Calculated properties

DFT-LDA gives a Ge_Al center in Al1 Zn3 (space group I4/mmm) (1 in every 8 substituted) a density of states within about 0.4 eV of the Fermi energy of 0.317 states/eV per atom.
r²SCAN+SOC gives Ge5 Si1 (space group P2_1/m) an average volume per atom of 22.3 Å³/atom.
DFT (PBEsol) predicts that a neutral S vacancy (next to 2 La and 4 Y) in La3Y5S8 (space group R-3m) (32-atom cell) has a density of states within about 0.4 eV of the Fermi energy of 0.476 states/eV per atom.
HSEsol predicts that a Va_Zr^0 center (site 2 of 3) in C8 Hf5 Zr3 (space group P3m1) (supercell of 48 atoms) has a density of states within about 0.4 eV of the Fermi energy of 0.202 states/eV per atom.